DFT results

LAK run on MnNi₅Ga₄ in P4/mmm, no. 123 finished: electronic density of states near the Fermi level (within about 0.2 eV) = 0.492 states/eV per atom, spin polarization near the Fermi level = -23.19 %, maximum local spin moment = 3.882 Bohr magnetons
r²SCAN run on CdWN₂ in P6₃/mmc, no. 194 finished: electronic density of states near the Fermi level (within about 0.2 eV) = 0.094 states/eV per atom, G_H = 87.82 GPa, Young's modulus (Voigt–Reuss–Hill average) = 232.5 GPa, elastic modulus C11 = 482.1 GPa, elastic modulus C12 = 177.4 GPa, elastic modulus C13 = 107.0 GPa
r²SCAN run on Hf₃ZrCN₂ in R3m, no. 160 (remark: doubtful: the cell's symmetry or starting geometry may have kept it from a lower structure) finished: electronic density of states near the Fermi level (within about 0.2 eV) = 0.529 states/eV per atom
PBEsol run on Y3Ni2Ag3 in P-62m, -2% biaxial strain in the (0001) plane (remark: doubtful: the average over energy may be far from the value at the Fermi level itself, and can even change the other way) finished: electronic density of states near the Fermi level (within about 0.2 eV) = 0.696 states/eV per atom
AM05 run on Fe2CoAl2Ga2 in Fmmm finished: electronic density of states near the Fermi level (within about 0.2 eV) = 0.433 states/eV per atom
r²SCAN run on Ti₄FePd₃ in P4/mmm, no. 123 finished: electronic density of states near the Fermi level (within about 0.2 eV) = 0.948 states/eV per atom
SCAN run on GaMnRh₂ in P4/mmm, no. 123 finished: electronic density of states near the Fermi level (within about 0.2 eV) = 0.490 states/eV per atom, spin polarization near the Fermi level = 50.98 %, maximum local spin moment = 3.705 Bohr magnetons
r²SCAN run on FeNiF₆ in R-3, no. 148, pressure: 2 GPa finished: electronic density of states near the Fermi level (within about 0.2 eV) = 0.215 states/eV per atom, spin polarization near the Fermi level = 100 %, maximum local spin moment = 3.976 Bohr magnetons
PBEsol run on NaTiS₂ (sodium titanium disulfide) in P-3m1, no. 164, pressure: 15 GPa finished: electronic density of states near the Fermi level (within about 0.2 eV) = 0.421 states/eV per atom, avg. Fermi velocity v_F = 4.348 10⁵ m/s
vdW-DF3-opt2 run on Sc4Sb3Se in Cmmm, +1% biaxial strain in the (001) plane finished: electronic density of states near the Fermi level (within about 0.2 eV) = 0.335 states/eV per atom, E_strain = 1.894 meV atom⁻¹, mean biaxial stress (tension positive) = 1.363 GPa
PBEsol run on In₃GaP₂Bi₂ in Amm2, no. 38, lattice fixed to that of In₃GaP₂Sb₂ finished: electronic density of states near the Fermi level (within about 0.2 eV) = 0.079 states/eV per atom
HSE12 run on IrPdSi in P4/nmm, no. 129 finished: electronic density of states near the Fermi level (within about 0.2 eV) = 0.434 states/eV per atom